First-principles data

crystal & symmetry & case & functional & remark & result \\
\hline
CuSbSe (100) surface & Pmn2_1 & 3.8-Å-thick slab & HSE06 & doubtful: this k-mesh is coarse for a metal & ionization energy 5.00 eV \\
BaCdAsF & P4/nmm & (100) surface, 10.9 Å film & LDA & - & calculated lowest direct bandgap 0.856 eV \\
ordered Hf0.5Zr0.5SnS4 & I-4m2 & neutral antisite Hf on the Sn sublattice (Hf_Sn) (site 1 of 2), relative to the pure elements, supercell of 24 atoms & PET-OMat-S+D3(BJ) (machine-learned potential) & - & energy of formation -2.41 eV \\
ordered Hf0.5Zr0.5N & P321 & - & PBEsol & - & volume 12.7 Å3/atom \\